Within MACE-MPA-0 (machine-learned potential), ordered PdNiGe<sub>0.5</sub>Si<sub>1.5</sub> [Pm] is found to have a heat of formation of -0.5 eV/atom. Within r2SCAN+rVV10, Pt6GaAs [P4/mmm] (remark: doubtful: it includes the strain energy of another functional's geometry) is found to have a heat of formation of -0.2 eV/atom. Within vdW-DF-C09, Ag<sub>4</sub>PbSb<sub>2</sub> [R-3m] (remark: doubtful: it includes the strain energy of another functional's geometry) is found to have a heat of formation of 0.1 eV/atom. antiperovskite SnCa<sub>3</sub>O [Pm-3m] was studied in MACE-MPA-0 (machine-learned potential), where its heat of formation equals -1.7 eV/atom. ordered PbGeSe<sub>1.5</sub>Te<sub>1.5</sub> [Cm] was studied in PET-OMat-S (machine-learned potential), where its heat of formation equals -0.2 eV/atom. Within MACE-MPA-0 (machine-learned potential), CoFe<sub>4</sub> [Fmmm] is found to have a heat of formation of 0.0 eV/atom. ScBiO3 [R3c] was studied in LAK (remark: doubtful: it includes the strain energy of another functional's geometry), where its heat of formation equals -2.6 eV/atom. Within optB88-vdW, MnLa<sub>2</sub>SiO<sub>6</sub> [P4/mmm] (remark: doubtful: it includes the strain energy of another functional's geometry) is found to have a heat of formation of -3.2 eV/atom. ordered Hf<sub>0.25</sub>Zr<sub>0.25</sub>Ti<sub>0.5</sub>S<sub>2</sub> [Pm] was studied in DFT-PBEsol, where its heat of formation equals -1.4 eV/atom. Within rVV10, ZnPbS<sub>2</sub> [P3m1] is found to have a heat of formation of -0.6 eV/atom. Within PET-MAD-S 1.6 (machine-learned potential), ordered CdSe<sub>0.4</sub>Te<sub>0.6</sub> [R3m] is found to have a heat of formation of -0.6 eV/atom. Within vdW-DF-cx, MgPbO2 [P4mm] is found to have a heat of formation of -1.7 eV/atom. ordered Mg<sub>0.5</sub>Cd<sub>0.5</sub>SnO<sub>3</sub> [R3] was studied in SevenNet-l3i5 (machine-learned potential), where its heat of formation equals -1.7 eV/atom. BiCuAsCl [R3m] was studied in PBE+D3(BJ), where its heat of formation equals -0.2 eV/atom. Within revPBE, titanium orthosilicate [C2] is found to have a heat of formation of -2.8 eV/atom. Within r2SCAN+rVV10, W3MoS6Se2 [Imm2] (remark: doubtful: it includes the strain energy of another functional's geometry) is found to have a heat of formation of -0.9 eV/atom. ZnZrP [P-62m] was studied in DFT-PBE, where its heat of formation equals -0.6 eV/atom. AgCuI2 [R-3m] was studied in PET-OMat-S (machine-learned potential), where its heat of formation equals -0.1 eV/atom. Within DFT-PBE, Al<sub>2</sub>Ni<sub>6</sub>Ho<sub>3</sub> [Im-3m] is found to have a heat of formation of -0.6 eV/atom. Within PET-OMAD-S (machine-learned potential), SrHgBi [P63/mmc] is found to have a heat of formation of -0.6 eV/atom. ScGe<sub>2</sub>SbSe<sub>5</sub> [P3m1] was studied in DFT (LDA) (remark: doubtful: it includes the strain energy of another functional's geometry), where its heat of formation equals -0.6 eV/atom. Li<sub>2</sub>BC<sub>2</sub> [I4/mmm] was studied in DFT-PBEsol, where its heat of formation equals 0.8 eV/atom. CaPCl [I4mm] was studied in DFT-PBEsol, where its heat of formation equals -0.8 eV/atom. Ag2AlBZrO6 [R3m] was studied in DFT-PBE, where its heat of formation equals -1.9 eV/atom. Within r2SCAN+rVV10, Ga<sub>3</sub>N<sub>2</sub>P [Amm2] (remark: doubtful: it includes the strain energy of another functional's geometry) is found to have a heat of formation of -0.1 eV/atom. Within DFT-PBE, Co10BGe6 [P-31m] is found to have a heat of formation of -0.1 eV/atom. Pd<sub>5</sub>PtFe<sub>6</sub> [P4/mmm] was studied in DFT-r2SCAN (remark: doubtful: it includes the strain energy of another functional's geometry), where its heat of formation equals -0.2 eV/atom. BiTlK<sub>2</sub>Cl<sub>6</sub> [Fm-3m] was studied in PET-OMAD-S (machine-learned potential), where its heat of formation equals -1.3 eV/atom. Within PET-MAD-S 1.6+D3(BJ) (machine-learned potential), PbSiP2 [R3m] is found to have a heat of formation of 0.0 eV/atom. Within DFT-PBE, ZrPbBa<sub>2</sub>O<sub>6</sub> [P4/mmm] (remark: doubtful: it includes the strain energy of another functional's geometry) is found to have a heat of formation of -2.5 eV/atom. Within DFT-PBE, FeCuH<sub>4</sub> [Cmmm] (remark: doubtful: it includes the strain energy of another functional's geometry) is found to have a heat of formation of 0.2 eV/atom. Within PET-OMat-S (machine-learned potential), Mg<sub>6</sub>S<sub>4</sub>SeTe [P3m1] is found to have a heat of formation of -1.3 eV/atom.